Calculated properties

| formula | symmetry | case | experiment | method | remark | surface energy [J/m2] |
|---|---|---|---|---|---|---|
| SrRh4Zn8 | I4/mmm | (111) surface | - | r2SCAN | - | 1.27 |
| Ti | P4132 | (110) surface | Ti (phase not stated): mean surface energy 1.69 J/m² (at the melting point) | r2SCAN | - | 1.92 |
| niobium germanium carbide MAX phase(10-12) surface | P6_3/mmc | - | - | r2SCAN | - | 2.21 |
| hexagonal YPd6Si4 (yttrium palladium silicide) | P-6m2 | (30-31) surface | - | r2SCAN | - | 1.39 |
| tetragonal ZrTi2Ga5 intermetallic | I4/mmm | (100) surface | - | r2SCAN | - | 1.57 |
| cubic PbPtS (lead platinum sulfide) | P2_13 | (210) surface | - | r2SCAN | - | 0.62 |
| triclinic Sc3Zr4N8 (scandium zirconium nitride) | P-1 | (1-12) surface | - | r2SCAN | - | 1.34 |
| ErZnAsSe | P4/nmm | (104) surface | - | r2SCAN | - | 0.51 |
| CaHf3N4 | I4/mmm | (100) surface | - | r²SCAN+rVV10 | - | 1.58 |
| orthorhombic La3Zn4Ga4 intermetallic | Immm | (101) surface | - | r2SCAN | - | 1.19 |
| orthorhombic SrNb2O4 (strontium niobium oxide) | Pbcm | (001) surface | - | r2SCAN | may be polar | 1.77 |
| triclinic Mg4Mn5Te3O18(001) surface | P-1 | - | - | r2SCAN | - | 0.89 |
| cubic perovskite cesium calcium fluoride(310) surface | Pm-3m | - | - | r2SCAN | - | 0.56 |
| triclinic LuTi8Nb8Sb7O48(001) surface | P1 | - | - | r2SCAN | - | 0.98 |
| cubic TaW7 intermetallic | Im-3m | (211) surface | - | r2SCAN | - | 3.71 |
| tetragonal ordered MgTe0.25Se0.5S0.25(100) surface | P-4m2 | - | - | r2SCAN | - | 0.50 |